First-principles data

1. W3ReS4Se4 [Pmm2, No. 25], point defect S_Se^0 (site 2 of 2), 24 atoms per supercell, pure elements as reference: HSE06 (remark: doubtful: it includes the strain energy of another functional's geometry) formation energy -0.4 eV